Simulation summary

Within r²SCAN+rVV10 and HSE06, Ba3MnUS6 (R-3c) is found to have a strongest infrared line wavenumber of 173 1/cm, an integrated IR intensity (strongest peak) of 2011 km/mol, a sum of IR intensities of 5148 km/mol and a wavenumber of the highest-lying longitudinal polar phonon of 302 1/cm.
TiCu2F8 (C2/m) was studied in r²SCAN and HSE06, where its strongest infrared line wavenumber equals 524 1/cm, its integrated IR intensity (strongest peak) equals 1415 km/mol, its sum of IR intensities equals 4542 km/mol and its wavenumber of the highest-lying longitudinal polar phonon equals 722 1/cm.
Within r²SCAN+rVV10 and HSE06, PuSO7Te (P21/c) is found to have an electronic contribution to the dielectric constant of 3.92, an ionic contribution to the dielectric constant of 8.52, a refraction index of 1.98, a birefringence of 0.213, a below-gap reflectance of 0.108 and an electronic polarizability volume of 15.3 Å³ per formula unit.
vanadium tetraphosphide (C2/c) (absolute temperature 300 K) was studied in r2SCAN, where its frequency ω at which the normalized cumulative κL reaches 50% equals 101 1/cm and its frequency ω at which the normalized cumulative κL reaches 90% equals 226 1/cm.